Computed values

formula & system & theory & remark & Ag-N bond length (4 nearest N atoms) [Å] & spring constant along the Ag–N axis for each of the 4 nearest N atoms [eV/Å²] \\
\hline
w-AlN & Ag at the Al position (AgAl), q = +1, 3 unpaired spins & DFT-HSE06 & from a small supercell, whose images affect the defect strongly & 2.12 & 5.1 \\